First-principles data

- Cu/Cu(100), single adatom at a close-packed step with alternating Cu and Ti edge atoms: RPBE (remark: the added element's arrangement is assumed) E$_{step}$ − E$_{terrace}$ (adatom at the lower step edge) -0.429 eV
- Mg-doped InP (F-43m, 7.3×10²⁰ cm⁻³, 3.7% of In sites substituted), periodic array of neutral dopants, at the undoped r2SCAN+rVV10 lattice, no spin-orbit coupling: r2SCAN (remark: not checked against measurements) calculated E$_g$ (undoped host) 1.076 eV
- SiHF_ads → SiH_ads + F_ads on silicon-terminated TiSi$_2$(111) with the C54 structure: harmonic transition-state theory on RPBE//rev-vdW-DF2 (remark: the surface itself rearranges) log10 of the forward rate constant in s⁻¹ at 200 °C 1.6, log10 of the forward rate constant in s⁻¹ at 300 °C 3.4, log10 of the forward rate constant in s⁻¹ at 400 °C 4.8, log10 of the backward rate constant in site⁻¹ s⁻¹ at 300 °C and unit coverages 6.2
- amorphous Al2O3 with 7.2 OH per nm², reaction O-H* + GeH4 → O-GeH3* + H2, 1.11 nm² cell, gas at 10 Pa: transition-state theory on rev-vdW-DF2//r2SCAN+rVV10 (remark: this method missed its lab check on sticking probabilities; a higher saddle may lie on the way; a lower path may exist; one patch of a glass that a learned potential made; other bonds change too; the slab has a lower form) log10 k$_r$ (reverse reaction, k$_r$ in s⁻¹) at 250 °C -5.2, decadic logarithm of the reaction probability per incident molecule at 250 °C -16.4
- wurtzite AlN co-doped with Mg (16.7% of cation sites) and Hf (16.7% of cation sites), (0001) film at 0% biaxial strain, one quasi-random Al32Mg8Hf8N48 cell: PBEsol (remark: not checked against measurements) ε$_⊥$^S (static, E ⊥ c) 9.48, static k value along c at fixed strain 12.79
- Ar + In system (two neutral atoms in free space), lowest electronic state found, spin-unrestricted: scalar-relativistic r2SCAN 2M_S at R = 2 Å 1, 2M_S at R = 2.2 Å 1, 2M_S at R = 2.4 Å 1, 2M_S at R = 2.6 Å 1, 2M_S at R = 2.8 Å 1, 2M_S at R = 3 Å 1
- gas-phase dissociation InMe3(OH2) → InMe3 + H2O: B2GP-PLYP-D3(BJ)//ωB97X-D3(BJ) (remark: not checked against measurements) bond strength (BDE, 0 K) 0.38 eV
- the gas-phase reaction Pt(CO)3 → Pt(CO)2 + CO: a collision-limit estimate on r2SCAN-D4//PBE0-D3(BJ) (remark: not checked against measurements) maximum possible log10 k∞ at 200 °C, k∞ in s⁻¹ 5.4, maximum possible log10 k∞ at 300 °C, k∞ in s⁻¹ 7.5, maximum possible log10 k∞ at 400 °C, k∞ in s⁻¹ 9.0
- fluorine substituting for oxygen in amorphous indium gallium zinc oxide (In:Ga:Zn = 4:1:1), mean over sites: r2SCAN (remark: a learned potential made the glass; not checked against measurements; some sites trap no further electrons; some of its traps are shallow in r2SCAN, and may ionise in a larger cell) transition level ε(1+/1-) measured down from the CBM -1.35 eV
- amorphous Si$_{28}$B$_{24}$N$_{54}$C$_8$H$_{10}$ cell representing SiBCN with 8 at.% H, reaction Si-C + H2O → Si-OH + H-C of one molecule with one Si-C bond, at one 1.81 Å bond picked as typical, with the attacked Si bonded to 2 N and 2 C, and the leaving C to 2 B and 2 Si at angles of 81°, 104° and 132° to the bond, with the molecule beside it, before it reacts: r2SCAN+rVV10 (remark: the glass is a bond-switching model) d(Si–C) between the attacked and leaving atoms 1.81 angstrom, distance from the molecule-derived O to the attacked Si site 3.91 angstrom, interatomic distance between the reacting molecule's O and the migrating H 0.98 angstrom, distance of the transferred hydrogen atom from the leaving carbon atom 3.38 angstrom
- gas-phase reaction PbH3 → PbH2 + H: a collision-limit estimate on ωB97M(2)//PBE0-D3(BJ) (remark: not checked against measurements) maximum possible log10 k∞ at 200 °C, k∞ in s⁻¹ 1.1, maximum possible log10 k∞ at 300 °C, k∞ in s⁻¹ 3.7, maximum possible log10 k∞ at 400 °C, k∞ in s⁻¹ 5.6
- initially clean GaAs(110) with 6.7 adsorbed HF molecules per nm², removal of one surface atom as GaF(g), 1.35 nm² cell: r2SCAN+rVV10 (remark: not checked against measurements; an upper bound) energy required for removal at the least strongly held site found, any ligands being taken from the surface 3.17 eV
- elementary step cyclo[CCHCH$_2$CH(O)CHCH]* + O* -> cyclo[CCHCHCH(O)CHCH]* + OH* on the Ru(10$\bar{1}$5) surface: rev-vdW-DF2 (remark: not checked against measurements) ΔE$_{rxn}$ (species adsorbed separately) -0.20 eV
- C$_2$H$_6$* → 2 CH$_3$* on Si-terminated CoSi$_2$(111): harmonic transition-state theory on r2SCAN+rVV10//rev-vdW-DF2 (remark: the same calculation in rev-vdW-DF2 missed its lab check on barriers; only an estimate, as no saddle converged) log10 of the forward rate constant in s⁻¹ at 200 °C -12.2, log10 of the forward rate constant in s⁻¹ at 300 °C -7.9, log10 of the forward rate constant in s⁻¹ at 400 °C -4.8, log10 of the backward rate constant in site⁻¹ s⁻¹ at 300 °C and unit coverages -11.9, log10 γ at 300 °C, γ = reaction probability per gas-surface collision -20.1
- one Nb adatom on free-standing graphene with a H-saturated four-atom hole (one C and its three neighbours removed), one H per each of 6 edge atoms: rev-vdW-DF2 on r2SCAN+rVV10 geometries (remark: not checked against measurements; leaving the opening costs more; a lower state that displaces an atom of the sheet isn't counted) out-of-plane migration barrier through the layer, starting at the deepest site 0.28 eV
- wurtzite-structure GaN, (0001) film at +1% biaxial strain: G0W0@r2SCAN on r2SCAN+rVV10 geometries (remark: the same calculation in HSE06 missed its lab check) calculated bandgap 3.46 eV